Simulation summary

Calculations on the dissociation of MoOBr3* into MoOBr2* and Br* on Si-terminated hexagonal MoSi2(10-11) with optB88-vdW//rev-vdW-DF2 (remark: the same calculation in rev-vdW-DF2 missed its lab check; the surface itself rearranges; no saddle, as the path falls straight to the products; the top lies below the separated reactants or products) yield a peak energy of the proposed reaction pathway with respect to the adsorbed reactant of -0.06 eV. With optB88-vdW//rev-vdW-DF2, we obtain for the reaction O2* → 2 O* on Ru(0001) precovered with 2.9 tmm per nm² (1.02 nm² cell, tmm: trimethylenemethane) (remark: the same calculation in rev-vdW-DF2 missed its lab check on clean surfaces' barriers; an adsorbed state may be short-lived; no saddle, as the path falls straight to the products; the top lies below the separated reactants or products) a peak energy of the proposed reaction pathway with respect to the adsorbed reactant of -0.11 eV. With rev-vdW-DF2, we obtain for SiHBr2* decomposition to SiHBr* + Br* on the Si termination of C49-TiSi2(021) in the a < c < b cell setting (remark: this method missed its lab check; the surface itself rearranges; no saddle, as the path falls straight to the products) a peak energy of the proposed reaction pathway with respect to the adsorbed reactant of 0.04 eV. With optB88-vdW//rev-vdW-DF2, we obtain for the reaction Al(iPr-amd)* → Al* + iPr-amd* on Al-terminated θ-CuAl2(001) (iPr-amd: N,N'-diisopropylacetamidinate) (remark: the same calculation in rev-vdW-DF2 missed its lab check; no saddle, as the path falls straight to the products) a peak energy of the proposed reaction pathway with respect to the adsorbed reactant of 0.39 eV. Calculations on the reaction Al(CH3CH(CH2)CH3)(CH2CHCH2)* → Al(CH3CH(CH2)CH3)* + CH2CHCH2* on Al/Ni-terminated NiAl(110) with rev-vdW-DF2 (remark: this method missed its lab check; no saddle was found on the path) yield a peak energy of the proposed reaction pathway with respect to the adsorbed reactant of 0.28 eV. Calculations on BH3(ads) → BH2(ads) + H(ads) on Ir(111) at a F precoverage of 7.8 nm⁻² (1.03 nm² cell) with rev-vdW-DF2 (remark: this method missed its lab check on clean surfaces' barriers; no saddle was found on the path) yield a peak energy of the proposed reaction pathway with respect to the adsorbed reactant of 0.32 eV and a peak energy of the proposed pathway relative to the adsorbed products at infinite separation of 0.14 eV. With r2SCAN+rVV10//rev-vdW-DF2, we obtain for on Ni(111), the step Ni(cyclo-CCHCHCHCH)(CH2CHCH2)(a) → Ni(CH2CHCH2)(a) + cyclo-CCHCHCHCH(a) (remark: the same calculation in rev-vdW-DF2 missed its lab check; no saddle, and the path may rise further; the top lies below the separated reactants or products) a peak energy of the proposed reaction pathway with respect to the adsorbed reactant of 0.92 eV. With rev-vdW-DF2, we obtain for the dissociation of adsorbed MoOCl2 into adsorbed MoOCl and Cl on Mo(321) (remark: this method missed its lab check; no saddle, as the path falls straight to the products; the top lies below the separated reactants or products) a peak energy of the proposed reaction pathway with respect to the adsorbed reactant of -0.04 eV. Calculations on the reaction Al(CH3)Br2* → AlBr2* + CH3* on Al-terminated Al3Ta(110) with RPBE//rev-vdW-DF2 (remark: no saddle, and the path may rise further; the top lies below the separated reactants or products) yield a peak energy of the proposed reaction pathway with respect to the adsorbed reactant of 0.44 eV and an apparent barrier along the proposed path, referenced to the gas-phase reactant of -0.75 eV. Calculations on *SiFI2 → *SiI2 + *F on the Ni/Si-terminated NiSi(111) facet with r2SCAN+rVV10//rev-vdW-DF2 (remark: the same calculation in rev-vdW-DF2 missed its lab check; no saddle was found on the path) yield a peak energy of the proposed reaction pathway with respect to the adsorbed reactant of 0.53 eV.